| Crystal | Method | Remark | Energy of reaction with all species adsorbed separately [eV] |
|---|---|---|---|
| Ta(CH3CH(CH2)CH3)Cl4* + H* → TaCl4* + CH3CH(CH3)CH3* on the Al-terminated Al3Ta(110) surface | r²SCAN+rVV10//rev-vdW-DF2 | this method puts whole depositions too far uphill; the program warned about an electronic state | -1.54 |
| elementary step COOH* + * → CO* + OH* on Al-terminated RuAl(100) | r²SCAN+rVV10//rev-vdW-DF2 | not checked against measurements | -0.26 |